| Formula | Space group | Case | Functional | Result |
|---|---|---|---|---|
| Ru<sub>4</sub>Co | R-3m | (0001)-plane biaxial strain: +2.4% | PBE | lattice strain Δd/d<sub>0</sub> of the (0001) planes -1.145 % |
| HfSiO<sub>4</sub> | R-3m | - | r²SCAN | calculated lowest direct bandgap 5.323 eV |
| TiMoRu2 | P4/mmm | - | LAK | D(E) averaged from about 0.2 eV below to about 0.2 eV above E<sub>F</sub> 0.640 states/eV per atom; mean Fermi speed 4.897 10⁵ m/s |
| t-HfO<sub>2</sub> | - | (001)-plane biaxial strain: +1.6% | PBE | strain energy per atom 9.703 meV per atom; average in-plane stress (tensile positive) 8.643 GPa |
| PbB<sub>2</sub>SnO<sub>6</sub> | R-3 | - | PBEsol | reciprocal of the direction-averaged inverse hole effective mass 1.807 m_0 |
| HfTiO<sub>4</sub> | P-4m2 | - | r2SCAN+SOC | calculated lowest direct bandgap 2.836 eV |
| InAl<sub>2</sub>As<sub>3</sub> | Cm | lattice fixed to that of InAl<sub>2</sub>P<sub>3</sub> | PBEsol | reciprocal of the direction-averaged inverse hole effective mass 0.277 m_0 |
| Fe<sub>2</sub>CoPtNi<sub>4</sub> | Pmmm | - | EAM (force field) | mean atomic volume 11.3 Å3/atom |
| HfZrNi<sub>6</sub> | P-6m2 | (10-10)-plane biaxial strain: -1% | PET-OMat-S (machine-learned potential) | mean atomic volume 12.8 Å3/atom |
| BaScCo<sub>2</sub>O<sub>5</sub> | P4/nmm | - | r²SCAN | magnetic moment per atom 0.11 Bohr magnetons per atom |
| HfNbCSi | R3m | - | SevenNet-l3i5 (machine-learned potential) | lowest Γ-point phonon frequency excluding acoustic modes (imaginary reported as negative) 129.2 1/cm |
| MgCdZnO3 | P3m1 | - | PBE | mean atomic volume 13.9 Å3/atom |